{"formula": "monoclinic SnGeO2", "sg": "Pc", "case": "(010)-plane biaxial strain: +0.5%", "xc": "rev-vdW-DF2", "theoretical band gap E_g [eV]": 1.78}
{"formula": "rhombohedral CaSbO3", "sg": "R-3", "xc": "HSE06 hybrid DFT", "length of lattice vector a [angstrom]": 5.803, "c-axis lattice parameter [angstrom]": 14.01, "ρ [g/cc]": 5.116, "average nearest-neighbor distance ⟨d_NN⟩ [angstrom]": 2.090, "minimum distance from Ca to its nearest neighbors [angstrom]": 2.321, "maximum first-shell Ca–neighbour separation r_max [angstrom]": 2.575}
{"formula": "cubic YAl12", "sg": "Fm-3m", "xc": "r2SCAN meta-GGA", "ρ [g/cc]": 2.130, "average nearest-neighbor distance ⟨d_NN⟩ [angstrom]": 2.599, "length of lattice vector a [angstrom]": 10.88, "⟨d_NN⟩ (Al site, 5-fold coordination) [angstrom]": 2.581}
{"formula": "monoclinic CaRuCuSi2", "sg": "C2", "xc": "MACE-MPA-0 (machine-learned potential)", "bulk modulus B_0 [GPa]": 97}
{"formula": "cubic IrAl2", "sg": "Fm-3m", "xc": "r2SCAN meta-GGA", "density of states N(E) averaged over approximately E_F ± 0.2 eV [states/eV per atom]": 0.398, "average electron speed at the Fermi level [10⁵ m/s]": 8.933, "Voigt–Reuss–Hill shear modulus [GPa]": 45.73, "E_VRH [GPa]": 124.8, "elastic stiffness coefficient c11 [GPa]": 207.8, "elastic stiffness coefficient c12 [GPa]": 126.3}
{"formula": "monoclinic C8H6Se2", "sg": "P2_1/c", "case": "at 1.5 GPa", "xc": "rVV10", "mean atomic volume [Å³ per atom]": 11.1}
{"formula": "tetragonal CsKCa2Bi2", "sg": "P4mm", "xc": "PET-OMat-S (machine-learned potential)", "ΔE_f [eV/atom]": -0.69}
{"formula": "orthorhombic K2UO4", "sg": "Cmmm", "xc": "MACE-MPA-0 (machine-learned potential)", "lowest ω_opt(Γ) (< 0 if imaginary) [cm⁻¹]": 61.01}
{"formula": "cubic Nb6AlSb", "sg": "Pm-3", "case": "in the Nb6AlGa lattice", "xc": "r2SCAN meta-GGA", "average nearest-neighbor distance ⟨d_NN⟩ [angstrom]": 2.607, "⟨d_NN⟩ (Sb site, 12-fold coordination) [angstrom]": 2.907}
{"formula": "rhombohedral Mg4Pt2PdZn", "sg": "R-3m", "xc": "DFT (PBEsol)", "remark": "without LO-TO splitting", "highest Γ-point phonon frequency [cm⁻¹]": 299}
{"formula": "trigonal InGa2Al3As6", "sg": "P3m1", "xc": "r2SCAN+D3(BJ)", "electron effective mass m* [m₀]": 0.16}
{"formula": "CaCoGe", "sg": "Pnma", "case": "at 6 GPa", "xc": "HSE06 hybrid DFT", "bulk modulus B_0 [GPa]": 115}
{"formula": "cubic PuSi3", "sg": "Pm-3m", "xc": "DFT-LDA", "remark": "not the ground state", "mean atomic volume [Å³ per atom]": 15.5}
{"formula": "triclinic Al3AuO6", "sg": "P-1", "xc": "HSE06 hybrid DFT", "theoretical direct band gap [eV]": 3.431}
{"formula": "rhombohedral SnPb3O6", "sg": "R3", "xc": "r2SCAN+rVV10", "elastic stiffness coefficient c33 [GPa]": 33.92, "elastic stiffness coefficient c44 [GPa]": 26.03, "Hill-averaged Poisson ratio": 0.288}
{"formula": "SrHfS3", "sg": "R-3", "xc": "TASK", "photon energy at which the absorption coefficient reaches 10 μm⁻¹ [eV]": 3.709, "589 nm reflectivity [%]": 16.14, "index of refraction at 589 nm": 2.343, "k at 589 nm": 0.000, "index of refraction at 193 nm": 2.412, "k at 193 nm": 0.989}
{"formula": "monoclinic In2AlP2As", "sg": "Cm", "xc": "HSE06 hybrid DFT", "electron effective mass m* [m₀]": 0.11}
{"formula": "tetragonal Pb3CGe2", "sg": "P-4m2", "xc": "PBEsol+D3(BJ)", "density of states N(E) averaged over approximately E_F ± 0.4 eV [states/eV per atom]": 0.271}
{"formula": "cubic TaIrCo4", "sg": "F-43m", "xc": "r2SCAN meta-GGA", "remark": "doubtful", "Hill-averaged Poisson ratio": 0.335, "isotropic aggregate V_P [km s⁻¹]": 5.232, "transverse sound velocity v_t of the polycrystalline aggregate [km s⁻¹]": 2.610, "elastic-constant Debye temperature T_D [K]": 377.4}
{"formula": "tetragonal ScTa2In4", "sg": "I4/mmm", "xc": "HSE06 hybrid DFT", "density of states N(E) averaged over approximately E_F ± 0.2 eV [states/eV per atom]": 0.339}
{"formula": "orthorhombic Ni5SnAs2", "sg": "Immm", "xc": "MACE-MPA-0 (machine-learned potential)", "Voigt–Reuss–Hill shear modulus [GPa]": 49.75, "E_VRH [GPa]": 132.9, "Hill-averaged Poisson ratio": 0.336, "isotropic aggregate V_P [km s⁻¹]": 4.893, "transverse sound velocity v_t of the polycrystalline aggregate [km s⁻¹]": 2.433, "elastic-constant Debye temperature T_D [K]": 338.2}
{"formula": "tetragonal CdTa2Mo", "sg": "P4/mmm", "xc": "MS-B86bl", "mean atomic volume [Å³ per atom]": 17.8}
{"formula": "orthorhombic Mn5Ga6", "sg": "Immm", "xc": "r2SCAN meta-GGA", "remark": "doubtful", "mean atomic volume [Å³ per atom]": 14.6}
{"formula": "Hg3Ga3Se4Te2", "case": "sheet", "xc": "DFT-LDA", "remark": "doubtful", "electron work function [eV]": 5.24}